Calculations on an ordered monolayer of the thiol C6H5F9S (R-SH → RS* + ½ H2, R = 1H,1H,2H,2H-perfluorohexyl) on clean Cu(100) single-crystal surface (2.63 molecules per nm², 1 per cell) with rev-vdW-DF2 (remark: this kind of calculation missed its lab check; without the metal adatoms that real thiolates bind; such changes were mostly too negative) yield a ΔWF upon coating of -0.72 eV.
With hybrid DFT (HSE06), we obtain for interstitial O near SiO₂-covered polar faces of GaN (0.8 Å into the amorphous SiO2 from interface 1, the Ga face, (0001), of GaN against SiO2, bonded to 2 Ga + 1 Si at charge +1, bonded to 1 Ga + 1 Si at charge -2) (remark: one site in one model; the defect moves or rebonds away from this site; this method missed its lab check) a spacing of the (q/q−1) and (q+1/q) charge transition levels, U_eff = ε(q/q−1) − ε(q+1/q), at q = 0 of 1.75 eV and a spacing of the (q/q−1) and (q+1/q) charge transition levels, U_eff = ε(q/q−1) − ε(q+1/q), at q = -1 of -0.27 eV.
With rev-vdW-DF2, we obtain for Ta on Hf's site beside a vacancy of S in free-standing monolayer 1T-HfS2 (remark: such values missed their lab check) a (+/2+) thermodynamic transition level above the valence band edge of 0.57 eV, a (+/2+) thermodynamic transition level below the conduction band edge of 0.65 eV and a (+2/+1) charge transition level relative to the vacuum level of -5.95 eV.
With PBEsol ΔSCF on r2SCAN+rVV10 geometries, we obtain for an N atom (in a molecule with no bond to the surface; bonded to C and Mo; one of 2 alike) of intact adsorbed Mo(NtBu)2(NMe2)2 on hydroxylated α-Al2O3(0001), with 15.3 bridging OH per nm² (coverage 0.73 per nm²) (remark: not checked against measurements) a core-level N 1s binding-energy shift (relative to N bonded to C and Mo in gaseous Mo(NtBu)2(NMe2)2) of -0.66 eV.
Calculations on the transition state of the gas-phase oxidative addition PtCl2(CO)2 + SiHCl3 → PtH(SiCl3)Cl2(CO)2 (singlet path) with ωB97X-D3(BJ) yield a length of the breaking Si–H bond of 1.60 Å, a MBO(Si–H) for the breaking bond of 0.71, a r(Pt–Si) for the bond being formed of 2.65 Å, a Mayer bond order of the developing platinum–silicon bond of 0.28, a r(Pt–H) for the bond being formed of 1.77 Å and a Mayer bond order of the developing platinum–hydrogen bond of 0.23.
Calculations on an In atom (bonded to 5 O; 3.64 Å from the defect) at an O vacancy holding one H (charge -1; as H on metal; the missing O was bonded to 2 In and 2 Ga; nearest metals Ga at 1.8 Å, In at 2.4 Å, Ga at 2.5 Å, In at 3.1 Å and In at 3.3 Å) in amorphous InGaZnO_x (In/Ga/Zn molar ratio 2/3/1) with DFT (r2SCAN) (remark: such values missed their lab check, which had only other elements; a learned potential made the glass; it may ionize in a larger cell; metals trap two of the electrons, and in HSE06 such forms are almost never as stable as charge +1) yield a ¹¹⁵In quadrupolar coupling constant C_Q of 201 MHz and a ηQ of 0.60.
Calculations on the band of the bend of OH bonded to B (mixed with the B-O stretch of OH bonded to B; the lower in wavenumber of 2 such; one mode per cell) at the reacting site before the step B-O-H* + HfCl4 → B-O-HfCl3* + HCl (earlier: BCl3 binds at O-H and loses Cl as HCl, then H2O replaces the grafted group's Cl with OH, releasing HCl (twice)) on α-cristobalite SiO2(101) with 4.9 single silanols per nm² (1.6 nm² cell) with r2SCAN+rVV10 (remark: such values missed their lab check in r2SCAN+rVV10) yield a harmonic wavenumber of 1049 cm⁻¹.
With rev-vdW-DF2, we obtain for WF₆ adsorbed on Si-terminated tetragonal WSi₂(112) precovered with 4.8 CH₃ per nm² (1.24 nm² cell) a Bader net charge Q_ads of -0.37 e, an adsorption-induced work function change of 1.07 eV and a maximum harmonic vibrational wavenumber of the adsorbate of 679 cm⁻¹.
Calculations on the Pd(100) surface carrying 3.3 adsorbed chlorine atoms per nm², with no termination before adsorption (1.21 nm² cell) with r2SCAN+rVV10 (remark: its electronic state is in doubt; r2SCAN+rVV10's magnetism here may be an artefact) yield a q_Pd from Bader analysis before modification, averaged over surface Pd that will bond to 1 added Cl of -0.03 e, an avg. Bader partial charge, surface Pd carrying 1 added Cl, after modification of 0.08 e, a mean Pd–Pd back-bond length before modification, for back bonds that stay intact, surface Pd bonded to 1 of the added Cl of 2.745 Å and a mean Pd–Pd back-bond length after modification, intact back bonds of surface Pd bonded to 1 added Cl of 2.754 Å.
With DFT (PBEsol), we obtain for an ordered alloy with As substituting for 1 of 16 W atoms in W in Im3̄m, cubic (neutral W15As cell of symmetry Pm-3m, in tension along [100], other stresses relaxed) a true tensile stress at 1% strain of 3.32 GPa, a true tensile stress at 2.5% strain of 7.88 GPa, a true tensile stress at 5% strain of 14.1 GPa, a true tensile stress at 7.5% strain of 18.9 GPa, a true tensile stress at 10% strain of 22.1 GPa and a true tensile stress at 12.5% strain of 23.7 GPa.
With PBE0-D3(BJ)/SMD//B3LYP-D4, we obtain for the solution-phase reaction HCl + Ge(OH)(SiH₃)₃ → H₂O + GeCl(SiH₃)₃ (solvent: water) (undissociated molecules at 1 mol/L in pure water, no explicit solvent) (remark: checked against only a few measurements) a Gibbs free energy change for the reaction at 25 °C of -66.0 kJ/mol.
With ωB97M-V/SMD//B3LYP-D4, we obtain for the first transition state in the aqueous cleavage of the Ge-Ge bond of Ge(OH)3-GeH3 (a cluster model of germanium) by water (helped by NH3) (3 further explicit waters, etchant at 1 mol/L, associative path; at this point: Ge-O forms and H transfer) a Wiberg index of the scissile Ge–Ge bond to the leaving group of 0.90, an IAO net charge q(Ge) of the central atom of 1.33 e, an IAO charge on the leaving Ge of 0.24 e and a Wiberg bond index of the forming Ge–O bond of 0.34.
With ωB97M-V/SMD//B3LYP-D4, we obtain for Mo–O bond cleavage in MoO₂(OH)-OMoO₂OH (a cluster model of MoO₃) by F⁻ in aqueous solution (2 further explicit waters, etchant at 1 mol/L, an alternative to the lowest path found, a path on which the metal first binds the new group) (remark: this method missed its lab check; the metal has fewer neighbors than in many solids, so may react far more easily than its film; the metal may hold too few waters; ωB97M-V's barriers on metals are below measured ones; forms with a further bridge, which can be much lower, were left out) a Gibbs energy of activation at 25 °C taken as the largest increase from the reactants or any preceding minimum of 46.2 kJ/mol.
With hybrid DFT (HSE06), we obtain for P substituting for the Si of a Si dangling bond with three N back-bonds near the interface of Si₃N₄ on the polar faces of GaN (5.1 Å into the amorphous Si3N4 from interface 2, the N face, (000-1), of GaN against Si3N4) (remark: one site in one model; this method missed its lab check) a P3̄1 Fermi contact hyperfine constant A_iso of the most spin-polarized atom, charge state -1 of 70.6 MHz.
Calculations on a P(In) center in In1 P1 (net spin 0 μB at charge +2 and 1 μB at charge +1) with HISS (remark: such values missed their lab check) yield a relaxation energy in charge state +2, from the equilibrium geometry of charge state +1 of 0.75 eV, a dimensionless Huang–Rhys coupling constant S for the defect relaxing in charge state +2 from its charge +1 geometry of 31, an effective phonon frequency ħΩ for charge state +2 in the +2/+1 configuration coordinate diagram of 24 meV, a relaxation energy in charge state +1, from the equilibrium geometry of charge state +2 of 0.38 eV, a dimensionless Huang–Rhys coupling constant S for the defect relaxing in charge state +1 from its charge +2 geometry of 25 and an effective phonon frequency ħΩ for charge state +1 in the +2/+1 configuration coordinate diagram of 14 meV.
With ωB97M-V/SMD//B3LYP-D4, we obtain for the fourth transition state in the aqueous cleavage of the Si-O bond of Si(OH)F2-OSiH3 (a cluster model of SiO2) by acid hydrolysis with H3O⁺ (6 further explicit waters, etchant at 1 mol/L, associative path; at this point: Si-O breaks) a Wiberg bond index of the Si–O bond to the leaving group of 0.24, an IAO net charge q(Si) of the central atom of 2.00 e and an IAO charge on the leaving O of -0.87 e.
Calculations on orthorhombic Si2 Ti1 in Cmcm, orthorhombic (C49 structure, axes a < c < b, in tension along [010], other stresses relaxed) with DFT (r2SCAN) yield a true tensile stress at 26.2% strain of 21.4 GPa and a true tensile stress at 27.5% strain of 20.3 GPa.
With rev-vdW-DF2, we obtain for the band of the W-F stretch of F bonded to Mo and W (2 modes per cell) at the reacting site after the step WF6 → WF5* + F* on bare Mo(110) (1.1 nm² cell) (remark: such values missed their lab check in r2SCAN+rVV10; the product may have lower forms) an intensity-weighted harmonic frequency ΣI_iω_i/ΣI_i of 486 cm⁻¹.
Calculations on an O vacancy with added H near the interface of SiO2 on Si0.75Ge0.25(001) strained to Si (1.8 Å into the amorphous SiO2 from interface 1) with DFT (r2SCAN) (remark: one site in one model; its depth differs with its charge; not checked against measurements) yield a ΔE(passivation) with H₂ molecules as the source or sink of atoms, for εF at midgap in Si₀.₇₅Ge₀.₂₅ (negative values exothermic) of 0.59 eV.
Calculations on initially bare GaAs(110), after adsorbing 0.7 O per nm² (1.35 nm² cell) with r2SCAN+rVV10 (remark: a rebuilt layer, which a real surface needn't reach) yield a number of broken back bonds per cell of 1.
Calculations on the gas-phase dissociative ionization e⁻ + AsCl2(NiPr2) → AsCl(NiPr2)⁺ + Cl + 2 e⁻ with B2GP-PLYP-D3(BJ)//ωB97X-D3(BJ) (remark: not checked against measurements) yield a thermodynamic energy threshold E_thr at 0 K of 9.73 eV.
With r2SCAN+rVV10, we obtain for polar o-phase HfO₂ (Pca2_1) doped with Sr on 3.12% of cation sites, with 1.56% of the O sites vacant for charge compensation and a further 1.56% vacant uncompensated (stress-free, one quasi-random Hf31SrO62 cell) a volumetric mass density of 10.319 g/cm^3 and an effective polar optical phonon frequency of 307 cm⁻¹.
Calculations on an O atom (bonded to 3 Ga; 2.62 Å from the defect) at an O vacancy (charge +2; the missing O was bonded to 3 Ga; nearest metals Ga at 2.3 Å, Ga at 2.3 Å, Ga at 2.9 Å, Ga at 3.0 Å and Zn at 3.3 Å) in amorphous Ga-Zn-O with Ga:Zn = 5:1 with DFT (r2SCAN) (remark: such values missed their lab check; a learned potential made the glass; includes a lasting rearrangement of the glass) yield a ¹⁷O quadrupole coupling constant (C_Q) of 5.41 MHz and a ηQ of 0.36.
Calculations on the etch step ClF3(g) → ClF2 (on a further N) + F (on the site's own Si), with none of the surface's bonds parted (the first reaction of ClF3 near the Si-N back bond of (*N)SiF3; once the site has reacted with 2 HF) on a-Si₃N₄ with coverages of 4.3 nm⁻² for F and 4.3 nm⁻² for NH (at a site with one Si that starts bonded to F at 1.57, F at 1.58, F at 1.58 and N at 1.67 Å, 1.16 nm² cell) with r2SCAN+rVV10 (remark: this method missed its lab check on barriers; another bond may react more easily; its edge-sharing tetrahedra may be unusually reactive; one patch of a glass that a learned potential made; one site of one small amorphous model; the product is barely a minimum; the surface is metastable, as it has a lower form) yield a reverse activation barrier of 0.01 eV.